Simulation summary

1. NiO4Sr3 (Pm-3m, #221): PBEsol (remark: not the ground state) magnetic moment per atom 0.25 Bohr magnetons per atom
2. Lu2YAlO6 (R-3), on the lattice of La2YAlO6: PBEsol hole eff. mass (directional harmonic avg.) 1.467 mₑ
3. Ag3Sn (P63/mmc, #194), -1.6% equibiaxial strain in (10-10): LDA (remark: doubtful) density of states within about 0.2 eV of the Fermi energy 0.268 states/eV per atom
4. Ti3B2O (C2/c): r²SCAN density of states within about 0.4 eV of the Fermi energy 0.245 states/eV per atom, relative energy E_rel (reference: C2/m ordering) -18.85 meV atom⁻¹
5. Hg3Se2SnTe2 (P4mm, #99): r²SCAN average volume per atom 27.1 Å³ per atom
6. MnNiTe (R3m), on the lattice of MnPdTe: r²SCAN magnetic moment per atom 0.00 Bohr magnetons per atom
7. delafossite CuInO2 (R-3m, #166), -1% [1-100] uniaxial strain: HSE06 calculated band gap 1.69 eV
8. WV2O6 (C2), no spin: r²SCAN (remark: doubtful: it includes the strain energy of another functional's geometry) energy relative to the ferromagnetically initialized configuration 488.7 meV per V atom